{"compound": "Li4S3OH4", "space_group": "Pm", "method": "AM05", "hole mass (harmonic mean over directions) [m_e]": 0.942}